Simulation summary

orthorhombic CaZnGeO₄ (Cmcm) / DFT-r2SCAN / Ca RMS displacement per axis at 298 K 0.081 Å / Zn RMS displacement per axis at 298 K 0.095 Å / Ge RMS displacement per axis at 298 K 0.072 Å / O RMS displacement per axis at 298 K 0.089 Å
hexagonal Hf₄AlSnC₂ (P6̄m2) / DFT-r2SCAN / λe-ph 0.28 / partial λ of the lowest three phonon branches relative to λ_tot 24 % / Tc 0.00 K / anisotropic Tc 0.00 K / electronic heat capacity coefficient renormalised by electron-phonon coupling 6.6 mJ/(K² mol of formula units) / sum of the spin-up and spin-down DOS at the Fermi energy 0.27 per eV per atom
defect-spinel Al₂S₃ / DFT-r2SCAN / frequency of the strongest Raman-active phonon 414 cm⁻¹ / Raman peak area percent (strongest line) 30 / absolute Raman efficiency of the dominant peak 150 ×10⁻⁹ per cm per sr / total Raman efficiency S_tot 490 ×10⁻⁹ per cm per sr / Tr(ε∞)/3 5.51
alpha-K₂Te₂ / r2SCAN+rVV10 / K RMS displacement per axis at 0 K 0.068 Å / Te RMS displacement per axis at 0 K 0.051 Å
monoclinic Ba(N₃)Cl (P2₁/m), conduction-band electrons / HSE06 + SOC / thermoelectric power at 300 K and a carrier density of 1e+18 cm⁻³ -499 μV/K / thermoelectric power at 300 K and a carrier density of 1e+19 cm⁻³ -303 μV/K / thermoelectric power at 300 K and a carrier density of 1e+20 cm⁻³ -128 μV/K / thermoelectric power at 300 K and a carrier density of 1e+21 cm⁻³ -27 μV/K
pyroxene CaNiGe₂O₆, for T = 600 K / r2SCAN+U / lattice thermal conductivity κL in the a direction 2.8 W/(m·K) / b-axis lattice thermal conductivity 2.5 W/(m·K) / lattice thermal conductivity along the c axis 3.8 W/(m·K)
orthorhombic C₅H₉N₂O₈Tb (C222₁) / r2SCAN and r2SCAN+rVV10 / static εr 6
hexagonal YPtIn (P6̄2m) / PBEsol + SOC / plasma energy ħω_p along a 2.7 eV / ħω_p,c 4.4 eV
Ba2LaRuO6 (C2/m), at 300 K / DFT-r2SCAN / ω at 50% κph accumulation (100 nm grains) 105 cm⁻¹ / ω at 90% κph accumulation (100 nm grains) 333 cm⁻¹
tetragonal MgGaAlS₄ (I4̄), for T = 600 K / DFT-r2SCAN / third- to second-order force ratio F3/F2 in percent at classical thermal displacements 24 / percentage contribution of four-phonon processes to the scattering of heat-carrying phonons 12 / coherence contribution to lattice thermal conductivity in percent 3
monoclinic MnP₄ (Cc), for T = 600 K / DFT-r2SCAN / 50% thermal conductivity accumulation frequency 125 cm⁻¹ / 90% thermal conductivity accumulation frequency 233 cm⁻¹
triclinic MnIn₂F₆ (P1̄), for T = 300 K / r2SCAN+U / median mean free path of heat-carrying phonons 7.6 nm / κ-weighted median phonon speed 2.2 km/s / median phonon lifetime (heat-carrying modes) 3.2 ps
cubic TaW (Fd3̄m) / PBEsol + SOC / relative increase in electrical resistivity with temperature at 300 K 0.36 % per K / ρ(77 K) 0.99 μΩ·cm / electrical resistivity ρ at 300 K of a 8 nm wire oriented along the most favourable of the three axes 15 μΩ·cm / current-weighted electron mean free path at 300 K 11 nm / Drude lifetime τD at T = 300 K 12 fs / electronic thermal conductivity from the Wiedemann–Franz law at 300 K 110 W/(m·K)
HgCd3Te4 (I-42m) / r2SCAN + SOC (remark: The undoped crystal's own electrons and holes change the coefficient by 10 μV/K or more up to 10¹⁸ per cm³ at 600 K and up to 10¹⁹ at 900 K, and the second set's often at heavier doping and lower temperature too. Those values hang on the gap, and on giving electrons and holes the same relaxation time. r2SCAN usually makes a gap too narrow. HSE06 gives these bands a gap of 0.87 eV) / intrinsic Seebeck coefficient at 300 K -679 μV/K / intrinsic Seebeck coefficient at 600 K -324 μV/K / intrinsic Seebeck coefficient at 900 K -211 μV/K
tetragonal CrBe₁₂ (I4/mmm) / DFT-r2SCAN / max. phonon frequency 906 cm⁻¹ / centroid of the phonon DOS 501 cm⁻¹ / Debye temperature ΘD based on the mean phonon frequency ⟨ω⟩ 961 K / maximum phonon gap 0 cm⁻¹ / zero-point energy (ZPE) 93.1 meV per atom / isochoric specific heat capacity (298 K) 1.27 J/g·K
PdAsSe (P213) / DFT-r2SCAN / relative increase in electrical resistivity with temperature at 300 K 0.36 % per K / ρ(77 K) 6.3 μΩ·cm / electrical resistivity ρ at 300 K of a 8 nm wire oriented along the most favourable of the three axes 66 μΩ·cm / current-weighted electron mean free path at 300 K 5.7 nm / Drude lifetime τD at T = 300 K 9.4 fs / electronic thermal conductivity from the Wiedemann–Franz law at 300 K 18 W/(m·K)
hexagonal NbS (P6̄m2) / DFT-r2SCAN (remark: without LO-TO splitting) / highest Γ-point phonon frequency 365 cm⁻¹
tetragonal ordered MgSn₀.₅Si₀.₅P₂ (I4̄), for T = 600 K / DFT-r2SCAN / a-axis lattice thermal conductivity of a single 100 nm grain 4.3 W/(m·K) / lattice thermal conductivity along the b axis within a single 100 nm grain 4.3 W/(m·K) / phonon thermal conductivity in the c direction inside one 100 nm grain 3.9 W/(m·K)
monoclinic SrYAgS₃ (C2/m), conduction-band electrons / HSE06 + SOC / thermoelectric power at 600 K and a carrier density of 1e+18 cm⁻³ -492 μV/K / thermoelectric power at 600 K and a carrier density of 1e+19 cm⁻³ -296 μV/K / thermoelectric power at 600 K and a carrier density of 1e+20 cm⁻³ -124 μV/K
tetragonal Sr₅Cu₂O₈ (I4/mmm) / DFT-r2SCAN / lattice vibrational free energy at 50 K 53 meV per atom / lattice vibrational free energy at 100 K 51 meV per atom / lattice vibrational free energy at 200 K 39 meV per atom / lattice vibrational free energy at 298 K 19 meV per atom / lattice vibrational free energy at 600 K -82 meV per atom / lattice vibrational free energy at 1000 K -273 meV per atom
monoclinic Pt₆Si₅ (P2₁/m) / DFT-PBEsol / maximum phonon energy 59 meV
monoclinic In₂AlAsSe₃ (Cm) / HSE06 + SOC / number density of carriers of each sign without doping at 900 K 9.3e+15 cm^-3
monoclinic Ba₅Nb₂O₉(O₂) (C2/c) / DFT-r2SCAN / theoretical smallest direct gap 3.16 eV
monoclinic Sr₂Ga₂SiO₇ (P2₁) / DFT-r2SCAN (remark: signs depend on the cell's orientation) / second-order NLO tensor element d22 0.40 pm/V / second-order NLO tensor element d16 0.19 pm/V / second-order NLO tensor element d23 -0.13 pm/V / second-order NLO tensor element d14 0.02 pm/V